{"compound": "PdNbZrHf", "space_group": "P4mm", "method": "r2SCAN", "Pd 4d PDOS per atom integrated over occupied states": 9.2, "centroid of the occupied Pd 4d PDOS (E_F = 0) [eV]": -3.86}
{"compound": "PdCaKF6", "space_group": "Imma", "method": "r2SCAN", "avg. spin mag. moment per Pd (own + induced) [Bohr magnetons]": 1}
{"compound": "PaAc3Sr2N6", "space_group": "C2/m", "method": "r2SCAN", "Pa 5f PDOS per atom integrated over occupied states": 1.5, "mean energy of the filled protactinium 5f states measured from the valence band edge [eV]": -1.08, "N 2p PDOS per atom integrated over occupied states": 4.1, "mean energy of the filled nitrogen 2p states measured from the valence band edge [eV]": -1.38}
{"compound": "Fr3ICl2", "space_group": "P-3m1", "method": "r2SCAN shifted to the HSE06 gap + spin-orbit coupling", "long-wavelength index of refraction": 1.67, "optical dielectric constant": 2.80, "index of refraction at 589 nm": 1.70, "Δn(λ → ∞)": 0.009, "birefringence value (Δn) at λ = 589 nm": 0.010, "constringence": 33}
{"compound": "CoScH3", "space_group": "Cmcm", "method": "r2SCAN shifted to the HSE06 gap", "refractive index n_a at 589 nm": 5.89, "refractive index n_b at 589 nm": 4.48, "refractive index for 589 nm light polarised parallel to the c-axis": 4.42}
{"compound": "MgAu7", "space_group": "I4/mmm", "method": "r2SCAN", "average interband contribution to Im(ε) in the 800–2500 nm range": 36}
{"compound": "In2CuZr", "space_group": "P4/mmm", "method": "r2SCAN", "atomic volume [Å3/atom]": 19.4}
{"compound": "CuMnP2O8", "space_group": "P1", "method": "r2SCAN+U", "calculated direct band gap [eV]": 0.77}